Computed values

- ordered GaSb<sub>0.5</sub>As<sub>0.5</sub> (space group No. 8): LDA energy relative to the composition-weighted average of GaSb and GaAs in their R-3m forms 7.428 meV per atom